Computed values

Compound & Symmetry & System & Method & Calculated smallest direct gap [eV] \\
\hline
C3H20N4O10 & Fmm2, #42 & 1 GPa & PBEsol+D3 & 5.283 \\